Task: estimate the LAK ΔSCF on r2SCAN geometries result for a Zn atom (neighbours O at 1.93, 1.94, 1.97 and 2.11 Å; nearest metal Ga at 3.08 Å; 2.49 Å from the defect) at interstitial H (charge +1; as a hydroxyl; nearest metals Zn at 2.5 Å, Zn at 2.5 Å, In at 2.7 Å, Ga at 3.0 Å and Ga at 3.0 Å) in amorphous InGaZnO4 quenched at 270 K/ps (remark: not checked against measurements; a learned potential made the glass; without the cell's charged background, about 0.2 eV higher per unit of positive charge).
Answer: zinc 2p core-level binding energy minus its mean value in the film without defects 0.41 eV